First-principles data

## the gas-phase dissociative electron attachment e⁻ + CHCl2Br → CCl2Br + H⁻
r2SCAN-D4//ωB97X-D3(BJ) results
remark: not checked against measurements
thermochemical threshold energy at 0 K: 3.02 eV

## ferroelectric orthorhombic HfO2, Be in an interstitial position, in the lowest-lying minimum on its diffusion path
GGA-PBEsol results
remark: not checked against measurements
lowest principal value of the elastic dipole (positive if it expands the crystal) (charge +2, Fermi level at the valence band top): -4.0 eV
middle principal value of the elastic dipole (positive if it expands the crystal) (charge +2, Fermi level at the valence band top): 5.4 eV
highest principal value of the elastic dipole (positive if it expands the crystal) (charge +2, Fermi level at the valence band top): 13.7 eV

## a single Cu adatom on Rh(111) under 3% of biaxial tension
GGA-PBEsol results
remark: the same calculation in r2SCAN+rVV10 missed its lab check on metal adatoms
adsorption energy from the free atom (negative if bound): -3.467 eV

## bare RuAl(110), C atom (bonded to 3 H and Ga) of intact adsorbed GaMe3, coverage 1.00 per nm²
PBEsol ΔSCF on r2SCAN+rVV10 geometries results
remark: not checked against measurements; at best metastable, as a reacted form is lower
core-level C 1s binding-energy shift (relative to C bonded to 3 H and Ga in gaseous GaMe3, after adding the adsorbate-free surface's work function): -1.57 eV

## diamond cubic Si (Fd-3m), interstitial Os, in its lowest form at each charge
DD-r2SCAN results
lowest principal value of the elastic dipole (positive if it expands the crystal) (charge +1, Fermi level at the valence band top): 0.2 eV
middle principal value of the elastic dipole (positive if it expands the crystal) (charge +1, Fermi level at the valence band top): 0.2 eV
highest principal value of the elastic dipole (positive if it expands the crystal) (charge +1, Fermi level at the valence band top): 2.8 eV

## an O vacancy holding two H in amorphous In-Ga oxide (In:Ga = 1:2), mean over sites
HSE06 (relaxed in HSE06) results
remark: a learned potential made the glass; not checked against measurements
lowest single-hop barrier (charge 0, H moves among the metals): 0.91 eV

## methylated a-SiO2 representing SiOCH, with surface densities of 2.8 nm⁻² for Si-CH3 and 1.4 nm⁻² for OH, reaction O-H* + PH2(tBu) → O-PH(tBu)* + H2 (PH2(tBu) = (tert-butyl)phosphine), 1.45 nm² supercell
optB88-vdW//r2SCAN+rVV10 results
remark: r2SCAN+rVV10 missed its lab check on barriers; one patch of a glass that a learned potential made; the slab may have a lower form
activation barrier (from the adsorbed state): 2.76 eV
transition-state energy (relative to the separated reactants): 1.94 eV

## an antiparallel bilayer of PtS2 in AbC AcB stacking, at -4% biaxial strain, sites lettered from the bottom, anions in capitals
DFT-LDA results
remark: not checked against measurements
valence band maximum relative to the vacuum above: -5.844 eV
conduction band minimum relative to the vacuum above: -4.889 eV

## BaZrO3 in its perovskite form, single-domain (111) film, 0% epitaxial strain, P-1 phase, pseudocubic setting a ≤ b ≤ c, T = 0 K, fixed strain
GGA-PBEsol results
remark: not checked against measurements; its symmetry isn't settled
permittivity between fields of ±1 MV/cm (normal to the film): 54.7
polarization induced by 1 MV/cm (normal to the film): 4.76 μC/cm²
energy density stored at 1 MV/cm (normal to the film): 2.40 J/cm³

## gas-phase dissociative ionization e⁻ + AsH2(SMe) → AsH2 + SMe⁺ + 2 e⁻
r2SCAN-D4//ωB97X-D3(BJ) results
remark: not checked against measurements
thermochemical threshold energy at 0 K: 11.44 eV

## rock salt GaN with Zn on 4.17% of the cation sites and Nb on 2.08% of the cation sites, stress-free, one quasi-random Ga45Zn2NbN48 cell
r2SCAN+rVV10 results
effective coordination number of N: 5.9
mean bond length of N: 2.109 Å

## P-doped silica glass (PSG, atomic P/Si = 1/8, Si32P4O74 supercell), one H2O molecule, lowest-energy interstitial site of one cell, centre 2.3 Å from the nearest pristine host atom, shortest contact with the host H···O 2.00 Å, static configuration
r2SCAN+rVV10 results
remark: the glass is a bond-switching model
harmonic wavenumber of the guest with the glass held still (7th highest mode): 340 cm-1
harmonic wavenumber of the guest with the glass held still (8th highest mode): 240 cm-1
harmonic wavenumber of the guest with the glass held still (9th highest mode): 210 cm-1